DFT results

a mean-field microkinetic model on rev-vdW-DF2 (worse than guessing on published processes) gives thermally activated atomic layer deposition of Rh on rhodium (111) from (η⁵-C5H5)Rh(1,5-COD), CH3CH2I and H2 dosed in that order (doses: 10 Pa for 2 s then 100 Pa for 10 s then 100 Pa for 10 s, with 5 s purges, cod: 1,5-cyclooctadiene) (remark: this model missed its lab check; the model has no sink for the precursor's carbon, so any that stays limits growth; self-limited growth) a net Rh GPC at 300 °C of 1.3 atoms/nm² and a net Rh GPC at 400 °C of 1.3 atoms/nm².

a mean-field microkinetic model on RPBE//rev-vdW-DF2 (worse than guessing on published processes) gives thermal atomic layer deposition of RhSi from RhF6 and then SiH3Cl on the silicon-terminated RhSi(011) surface (MnP structure, b < a < c) (doses: 10 Pa for 2 s then 100 Pa for 10 s, with 5 s purges) (remark: this model missed its lab check; some by-products' volatility is assumed; saturation is unsure, as dense layers rebuild the surface; no growth of RhSi; that may be false, as this functional puts deposition too far uphill) a net Rh GPC at 200 °C of 0.00 atoms/nm², a net Si GPC at 200 °C of 0.00 atoms/nm², a net Rh GPC at 300 °C of 0.00 atoms/nm² and a net Si GPC at 300 °C of 0.00 atoms/nm².